Simulation summary

La-site Cr (Cr_La) in hexagonal La2O3 (charge +1, spin 1, about C3v symmetry, nucleus: La with 7 O at 2.33 to 2.69 Å, 3.38 Å from the atom with the most spin, mean of 3 alike) was studied in r²SCAN on HSE06 geometries (remark: hardly checked against measurements for such a metal; the isotropic part lacks core polarization), where its isotropic ¹³⁹La hyperfine coupling a equals 20.8 MHz and its axial ¹³⁹La hyperfine coupling b (A∥ = a + 2b) equals 1.29 MHz.